When the tungsten selenide WSe₃ in P1, No. 1 is calculated with r2SCAN+rVV10, the volume is 22.6 Å³/atom.
We ran DFT (r2SCAN) on Ag5PO4 in Pmn21 and found that its density is 7.61 g/cm³, its energy above competing phases is -5 meV/atom, its cohesive energy is 3.90 eV/atom and its states at Fermi level is 0.06 per eV per atom.
We ran r2SCAN+rVV10 on CsCoBr3 in P63/mmc and found that its density is 4.75 g/cm³ and its energy above competing phases is -6 meV/atom.
When Fe5B3 in I4/mcm is calculated with DFT (r2SCAN), the net magnetic moment is 1.45 μB/atom.
We ran DFT (r2SCAN) on the strontium ruthenium telluride SrRu₂Te₅ in Cmcm, No. 63 and found that its density is 6.97 g/cm³, its energy above competing phases is 288 meV/atom, its cohesive energy is 3.74 eV/atom and its states at Fermi level is 0.48 per eV per atom.
When Co2RhSb3 in P63/mcm is calculated with r2SCAN+rVV10, the formation energy is -0.19 eV/atom.
When ZnNbF6 in Pnma is calculated with DFT (r2SCAN), the formation energy is -2.98 eV/atom.
When a (150)-oriented surface of lanthanum cobalt silicide LaCoSi₂ in Cmcm, No. 63 is calculated with DFT (r2SCAN), the surface energy is 1.25 J/m2.
We ran DFT (PBEsol) on the (001) surface of MnNbN in P4/nmm and found that its surface energy is 1.20 J/m2.
We ran DFT (r2SCAN) on the Mn-Fe-Ru compound Mn₂FeRu in I4/mmm, No. 139 and found that its net magnetic moment is 0.00 μB/atom.
We ran hybrid DFT (HSE06) on the cadmium iron sulfide CdFe₂S₄ in P-3m1, No. 164 and found that its computed least direct gap is 1.34 eV.
We ran DFT (r2SCAN) on Li2BeC3 in Pmma and found that its shear modulus is 95 GPa and its Young's modulus is 229 GPa.
When CaAlO(AsO4) in C2/c is calculated with r2SCAN+rVV10, the net magnetic moment is 0.00 μB/atom.
We ran hybrid DFT (HSE06) on the yttrium scandium oxide YScO₃ in P6₃cm, No. 185 and found that its computed least direct gap is 4.87 eV.
When the lutetium vanadium oxide Lu₂VO₅ in C2/c, No. 15 is calculated with r2SCAN+U, the volume is 13.3 Å³/atom.
We ran r2SCAN+rVV10 on anti-Ruddlesden–Popper Ca4As2O in I4/mmm and found that its net magnetic moment is 0.00 μB/atom.